Simulation summary

When LiLuSeS [P1] is calculated with HSE06 hybrid DFT, the mass density is 5.835 g/cm3, the mean NN distance is 2.695 angstrom, the a is 6.706 angstrom, the cell parameter along the b axis is 6.762 angstrom, the lattice parameter c is 6.768 angstrom and the mean S–neighbor distance (6 nearest neighbors) is 2.721 angstrom.
When the V2WRh(110) surface [P4/mmm] (thickness t = 4.3 Å) is calculated with HSE06 hybrid DFT, the calculated electronic band gap is 0.00 eV.